Computed values

| Formula | Space group | System | Method | Remark | Surface energy γ [J m-2] |
|---|---|---|---|---|---|
| Al5Ni(0 0 1) surface | P2/m | t_film = 19.7 Å | DFT (LDA) | doubtful: it includes the strain energy of another functional's geometry | 1.02 |